DFT results

At the DFT (r2SCAN) level, AcAs4Cs2LaLi4 (C2/m) shows an aggregate shear-wave velocity VS of 2.158 km s⁻¹ and a Debye temperature from elastic wave velocities of 233.4 K.

According to DFT (r2SCAN), Al9Mo2Ti (Fmmm) has a density of 4.438 g/cm3, a mean nearest-neighbor separation of 2.666 Å, an a of 5.355 Å, a b-axis lattice constant of 8.376 Å, a cell parameter along the c axis of 16.10 Å and a mean Ti-site bond distance (CN = 12) of 2.771 Å.

According to MACE-MPA-0+D3(BJ) (machine-learned potential), Rb2NaTa3O9 (P-3m1) has an average volume per atom of 13.0 A^3/atom.

At the DFT (r2SCAN) level, GePt2SiTi2 (P-4m2) (-2.4% biaxial strain in the (001) plane) shows an a of 4.077 Å, a cell parameter along the c axis of 6.092 Å, a density of 9.621 g/cm3, a mean nearest-neighbor separation of 2.536 Å, a distance from germanium to the closest atom in its first coordination shell of 2.571 Å and a distance from Ge to its farthest first-shell neighbor of 2.571 Å.

At the rev-vdW-DF2 level, ZrTiTe4 (P2/m) (+1.8% shear strain between [010] and [100]) shows an E_strain of 0.586 meV/atom and a shear stress of 0.372 GPa.

According to BEEF-vdW, InIrLiNb (F-43m) has a theoretical direct band gap of 1.030 eV.

According to PET-OMAD-S (machine-learned potential), Pt2RuZn3Zr3 (P-62m) has an average volume per atom of 16.6 A^3/atom.

According to DFT (PBEsol), Ti2Zn3Zr (P4/mmm) (on the lattice of Ti2NbZn3) has a product of resistivity and electron mean free path along the c direction of 16.51 10⁻¹⁶ Ω m².

According to MGGAC, rhombohedral Al4C3 (-0.5% uniaxial strain along [1-100]) has a theoretical direct band gap of 2.719 eV.

At the DFT (PBEsol) level, Ga4Mg4N3P (I4mm) (remark: doubtful: the cell and its end members may not have kept one structure) shows a MgGaN–MgGaP mixing energy (P4/nmm endmembers as reference) of 102.8 meV/atom.

According to WC, CdHgMg2Te4 (P3m1) (+2% biaxial strain in the (0001) plane, other dimensions held) has a theoretical band gap Eg of 0.53 eV.

According to r²SCAN+rVV10, Pb3Se2Sn2Te3 (R3m) has an average volume per atom of 31.0 A^3/atom.